First-principles data

CdIn2SiO6 (R3) (on the lattice of ZnIn2SiO6) was studied in r2SCAN (remark: without LO-TO splitting), where its highest-frequency Γ mode without LO–TO splitting equals 771 1/cm. Within HSE12, SrAuCuGe2 (I-4m2, No. 119) (under biaxial strain of +2.25% in the (001) plane) (remark: without LO-TO splitting) is found to have a highest-frequency Γ mode without LO–TO splitting of 224 1/cm. Within PBEsol, CoCu2In2 (P3m1, No. 156) (remark: without LO-TO splitting) is found to have a highest-frequency Γ mode without LO–TO splitting of 224 1/cm. cubic CsO4Cl (F-43m) was studied in LDA (remark: without LO-TO splitting), where its highest-frequency Γ mode without LO–TO splitting equals 1072 1/cm. CaCu2As2 (P-3m1, No. 164) (keeping the CaMn2As2 lattice) was studied in PBEsol (remark: without LO-TO splitting), where its highest-frequency Γ mode without LO–TO splitting equals 249 1/cm. Within r2SCAN, SrCaNI (P-3m1) (-1.5% biaxial strain in the (0001) plane) (remark: without LO-TO splitting) is found to have a highest-frequency Γ mode without LO–TO splitting of 459 1/cm. Mg2C3 (C2/m, No. 12) ((100)-plane biaxial strain: +3%, cell clamped out of plane) was studied in HSE06 (remark: without LO-TO splitting), where its highest-frequency Γ mode without LO–TO splitting equals 1700 1/cm. Within PBEsol, Ca2LaTaO6 (C2/m, No. 12) (remark: without LO-TO splitting) is found to have a highest-frequency Γ mode without LO–TO splitting of 764 1/cm. GePb2Si2C4Sn (P1, No. 1) (+1% axial strain along [001] at fixed cross-section) was studied in r2SCAN (remark: without LO-TO splitting), where its highest-frequency Γ mode without LO–TO splitting equals 721 1/cm. Within PBEsol, HgZn3S4 (Cm) (at 2 GPa) (remark: without LO-TO splitting) is found to have a highest-frequency Γ mode without LO–TO splitting of 344 1/cm. Na6OTe2 (Fm-3m) was studied in r2SCAN+D3(BJ)-ATM (remark: without LO-TO splitting), where its highest-frequency Γ mode without LO–TO splitting equals 443 1/cm. Within r2SCAN, Hg2Cd2Se3Te (Pm) (-1.5% biaxial strain in the (100) plane) (remark: without LO-TO splitting) is found to have a highest-frequency Γ mode without LO–TO splitting of 189 1/cm. Within MACE-MPA-0 (machine-learned potential), La3YO8 (Cm, No. 8) (remark: without LO-TO splitting) is found to have a highest-frequency Γ mode without LO–TO splitting of 885 1/cm. Within r2SCAN, Cu4S3O (I-42m, No. 121) (external pressure of 2.5 GPa) (remark: without LO-TO splitting) is found to have a highest-frequency Γ mode without LO–TO splitting of 411 1/cm. LiIrSe2 (R-3m, No. 166) ((11-20)-plane biaxial strain: +3%, cell clamped out of plane) was studied in r2SCAN (remark: without LO-TO splitting), where its highest-frequency Γ mode without LO–TO splitting equals 204 1/cm. Within r2SCAN+rVV10, TiSnPtSe6 (P312, No. 149) (remark: without LO-TO splitting) is found to have a highest-frequency Γ mode without LO–TO splitting of 239 1/cm.